Simulation summary

When the band of the Ga-O stretch of OH bonded to Ga (one mode per cell) at the reacting site after the step O-SiH3* + H2O → O-SiH2(OH)* + H2 (earlier: SiH3(NiPr2) binds at O-H and loses NiPr2 as HNiPr2) on a-InGaZnO₄ (6.9 OH/nm²) (A_cell = 1.2 nm²) is calculated with PBEsol (remark: not checked against measurements; one small patch, and a learned potential made the glass; the product may have lower forms), the infrared intensity (per cell, field normal to the surface) is 11 km/mol. When the aqueous conversion of [Y(C6H4O2)2(H2O)4]⁻ (square antiprismatic, singlet, ligand bound by 4 phenolic O) to [Y(C6H4O2)2(H2O)5]⁻ (dodecahedral, singlet, ligand bound by 3 phenolic O) (balanced by liquid water; ligand, in any protonation state: catecholate) is calculated with LC-ωPBE-D3(BJ)/SMD//B3LYP-D4 with no outer waters (remark: not checked against measurements), the standard Gibbs energy change at 25 °C is 17.7 kJ/mol. When SiHI₂* → SiHI* + I* on Si-terminated HfSi(210) (b < c < a) is calculated with rev-vdW-DF2 (remark: not checked against measurements; an adsorbate has partly split), the reaction energy (each species adsorbed separately) is -0.24 eV. We ran HSE06 on the V_O-Ca_Hf associate in monoclinic HfO₂ (space group P2₁/c) (most stable geometry for each charge state) (remark: not checked against measurements) and found that its relaxation volume (charge 0) is 5.3 Å³, its slope of the formation energy with tensile biaxial strain in the (001) plane (charge 0) is -95 meV/% and its slope of the formation energy with tensile strain under uniaxial stress along [100] (charge 0) is -38 meV/%. We ran r2SCAN on r2SCAN+rVV10 geometries on the adsorbed product of the step O-H* + InMe3 → O-InMe2* + CH4 on OH-terminated amorphous Al₂O₃ (7.2 OH nm⁻²) (surface coverage 0.90 nm⁻²) (remark: one small patch, and a learned potential made the glass; the surface is metastable, as it has a lower form; the product may have lower forms) and found that its shift of the vacuum level by the adsorbate (relative to the adsorbate-free surface) is -0.45 eV. We ran PBEsol ΔSCF on HSE06 geometries on a Zn atom (bonded to 4 O at 1.87 to 2.01 Å; 2.2 Å from the defect's centre; 2.6 Å into the amorphous In3GaZn2O8 from the interface) at an O vacancy (charge +2; 1.1 Å into the amorphous In3GaZn2O8 from the interface) in a stack of a-Al₂O₃-coated a-In₃GaZn₂O₈ (remark: atoms' shifts narrowly missed their lab check; one small model of the interface; includes a wider rearrangement of the stack) and found that its core-level Zn 2p binding-energy shift (relative to the same atom without the defect) is 0.47 eV, its initial-state part of the Zn 2p shift (relative to the same atom without the defect) is 0.59 eV and its final-state (screening) part of the Zn 2p shift (relative to the same atom without the defect) is -0.12 eV. We ran HSE06 on r2SCAN geometries on a Zn atom (bonded to 3 O; 2.49 Å from the defect) at interstitial H (charge -1; as a hydroxyl; nearest metals Zn at 2.3 Å, Zn at 2.5 Å, Ga at 2.6 Å, Ga at 2.6 Å and Zn at 2.7 Å) in amorphous indium gallium zinc oxide with an atomic ratio of In:Ga:Zn = 1:3:6 (remark: such values missed their lab check; a learned potential made the glass; it may ionize in a larger cell; metals trap two of the electrons, and in HSE06 such forms are almost never as stable as charge +1) and found that its quadrupole coupling C_Q of ⁶⁷Zn is -31.8 MHz. We ran PBEsol on O-doped wurtzite Al₀.₇₅Sc₀.₂₅N with O on 6.25% of anion sites and charge-compensating vacancies on 2.08% of cation sites (uniform switching path through layered-hexagonal, (0001) film, ε_biax = -1%, one quasirandom Al₃₅Sc₁₂N₄₅O₃ cell) (remark: the same calculation in r2SCAN+rVV10 missed its lab check; real films switch at far lower fields) and found that its intrinsic coercive field from the path's steepest slope (forward) is 28.9 MV/cm and its intrinsic coercive field from the path's steepest slope (backward) is 27.7 MV/cm. We ran r2SCAN on an O atom (bonded to 3 In and 1 Zn at 1.97 to 2.28 Å) in amorphous InZnO_x (In/Zn = 2/1) (defect-free, melt-quenched sample 8) (remark: such values missed their lab check; a learned potential made the glass) and found that its quadrupole coupling C_Q of ¹⁷O is -2.13 MHz and its field-gradient asymmetry η is 0.55. We ran ωB97X-D3(BJ) on the gas-phase reaction Mo(NH₂)Cl₄ + NH₃ → Mo(NH₂)₂Cl₃ + HCl and found that its activation entropy at 298 K and 1 bar (from separated reactants, doublet path) is -155.6 J/(mol K) and its zero-point contribution to the activation enthalpy (from separated reactants, doublet path) is -2.5 kJ/mol. When the mean spectrum of 8 random O atoms in am-In₂O₃ (quenched, defect-free, sample ID 6, 1 eV broadening applied, energy calibrant: measured ZnO peak) is calculated with r2SCAN with a full core hole (remark: such values missed their lab check; a learned potential made the glass), the onset of the O K-edge absorption (where the cross-section reaches 0.25 Mb) is 531.74 eV, the centroid of the O K-edge absorption (over 528 to 548 eV) is 538.33 eV, the peak energy of the O K-edge absorption (1st of 2 peaks) is 533.5 eV and the peak energy of the O K-edge absorption (2nd of 2 peaks) is 539.2 eV. We ran TASK on r2SCAN+rVV10 geometries on (0001)-oriented wurtzite AlN between shorted (111)-oriented platinum electrodes (8 cation planes thick, fcc Pt strained to fit the film, abrupt single-domain model, with 1/3 N removed for each outermost cation at its top interface, polarized away from the top interface) (remark: not checked against measurements; an electrode reconstructed) and found that its out-of-plane electric field in the film (negative if it opposes the polarization) is 3.5 MV/cm.